Computed values

mBEEF predicts that Si substituting for Ga in LaAuGa2 (R-3m) (1 in 16) has a density of states within about 0.4 eV of the Fermi level of 0.431 states/eV per atom.
GGA-PBEsol predicts that Fe$_3$Co$_4$Pd$_3$ (P3m1) has an energy of formation of 0.13 eV/atom.
PBEsol+DMFT gives Zr2CrN3 (Immm) a largest lasting moment of a d shell in the paramagnet of 2.618 μB and a largest instantaneous moment of a d shell of 2.975 μB.
r²SCAN gives HfIrCuAl (F$\bar{4}$3m) a density of states within about 0.4 eV of the Fermi level of 0.532 states/eV per atom.
AM05 predicts that Sr$_4$AgAu$_3$Bi$_4$ (P$\bar{4}$3m) has an energy of formation of -0.66 eV/atom.
GGA-PBEsol gives a neutral germanium-site vacancy (next to 6 Pt and 1 Ru) in RuPt$_4$NiGe$_4$ (Amm2) (30-atom cell) a density of states within about 0.4 eV of the Fermi level of 0.524 states/eV per atom.
GGA-PBEsol gives a neutral selenium self-interstitial in YAgSeTe (Cmm2) (32-atom cell, from the pure elements) a defect formation energy of 0.38 eV.
r²SCAN predicts that Mn$_2$FeCo$_2$Ni$_7$ (P4mm) has a density of states within about 0.4 eV of the Fermi level of 0.687 states/eV per atom, a spin polarisation near the Fermi level of -46.78 % and a largest spin moment on one atom of 3.618 μB.
TPSS predicts that a (001) slab of chlorargyrite (AgCl) (10.9 Å film) has an electron affinity of 4.27 eV. In the lab, AgCl (Fm-3m) shows an electron affinity of 3 eV.
r²SCAN predicts that a neutral aluminum antisite on the platinum site in MgZr$_3$Pt$_2$PdAl$_2$ (Cm) (27-atom cell, from the pure elements) has a defect formation energy of 1.82 eV.
r2SCAN+SOC gives substitutional zinc on the gold site in La$_3$Au$_3$Sb$_4$ (I$\bar{4}$3d) (1 in 12) (remark: doubtful: it includes the strain energy of another functional's geometry) a substitution energy of 1.05 eV.
SevenNet-0+D3(BJ) (machine-learned potential) predicts that substitutional lead on the yttrium site (site 1 of 2) in C-type Y$_2$O$_3$ (1 in 16) has a substitution energy of 6.92 eV.
LDA gives a neutral bismuth self-interstitial in NaGeBiTe$_3$ (P3m1) (24-atom cell) (remark: doubtful: the moment doesn't fit the electron count, so bands are partly filled on this k-mesh) a net spin moment of the cell of 0.505 μB and a largest spin moment on one atom of 0.118 μB.
r²SCAN gives Ca$_5$Ir$_3$S$_{12}$ (P$\bar{6}$2m) an energy of formation of -1.26 eV/atom.
r²SCAN predicts that Au$_4$Ag (I4/m) has an energy of formation of -0.05 eV/atom.
GGA-PBEsol gives substitutional arsenic on the antimony site in BaSrAg$_2$Sb$_2$ (P$\bar{3}$m1) (1 in 8) a substitution energy of 0.04 eV.
r²SCAN predicts that substitutional nitrogen on the oxygen site (next to 3 Nb) in TaNbO$_5$ (P2$_1$/m) (10% N) (remark: doubtful) has a largest spin moment on one atom of 0.560 μB.
r2SCAN+D3(BJ)-ATM predicts that YCuIn5 (P4/mmm) has a density of states within about 0.4 eV of the Fermi level of 0.390 states/eV per atom.
r²SCAN gives Ag$_3$In$_2$Sn$_2$ (C2/m) an energy of formation of 0.07 eV/atom.
GGA-PBEsol predicts that Ga substituting for Ge in BaInAuGe2 (I4mm) (1 in 10) has a density of states within about 0.4 eV of the Fermi level of 0.366 states/eV per atom.
r²SCAN gives a neutral nitrogen-site vacancy (site 1 of 7) in Sc$_4$In$_2$AlN$_7$ (Imm2) (28-atom cell) a mean outward shift of the defect site's first shell of neighbours of 0.042 Å and a largest shift of a host atom of 0.123 Å.
optB88-vdW gives substitutional copper on the silicon site in SiO$_2$ (P6$_3$22) (1 in 12) a net spin moment of the cell of 2.999 μB and a largest spin moment on one atom of 1.049 μB.
GGA-PBEsol predicts that CaHgBr$_2$ (R$\bar{3}$m) has a lowest optical phonon at the zone centre (negative if imaginary) of 14.81 cm⁻¹.
GGA-PBEsol gives Ba$_2$CaScTi$_2$O$_9$ (P$\bar{3}$m1) a bulk modulus of 160 GPa.
optB88-vdW gives neutral hydrogen in an interstitial position in distorted-rutile NbO$_2$ (I4$_1$/a) (48-atom cell, O-rich) (remark: doubtful: it includes the strain energy of another functional's geometry) a defect formation energy of 0.88 eV.
HSE gives a neutral vanadium antisite on the hafnium site in HfV$_2$Ga$_4$ (I4/mmm) (28-atom cell) a density of states within about 0.4 eV of the Fermi level of 0.304 states/eV per atom, a spin polarisation near the Fermi level of 8.01 %, a net spin moment of the cell of 1.191 μB and a largest spin moment on one atom of 2.670 μB.
LDA gives SnSbAs$_2$ (R3m) a bulk modulus of 46 GPa.
vdW-DF2 gives neutral oxygen in an interstitial position in BaPt$_2$CuGa$_4$ (R$\bar{3}$m) (32-atom cell) a density of states within about 0.4 eV of the Fermi level of 0.391 states/eV per atom.
GGA-PBEsol predicts that substitutional bismuth on the tin site (site 2 of 3) in La$_2$PdCu$_3$Sn$_4$ (C222) (1 in 12) has a substitution energy of 0.45 eV.
GGA-PBEsol gives Sr$_2$GeO$_4$ (Ama2) a lattice constant a of 7.872 Å, a lattice constant b of 9.294 Å and a lattice constant c of 5.850 Å.
r²SCAN gives a neutral gallium antisite on the arsenic site (site 2 of 4) in InGa$_4$NAs$_4$ (Cm) (30-atom cell, from the pure elements) a defect formation energy of 1.60 eV.
PET-OMat-S (machine-learned potential) gives substitutional tin on the aluminum site in cubic Laves phase LaAl$_2$ (1 in 32) a substitution energy of -0.03 eV.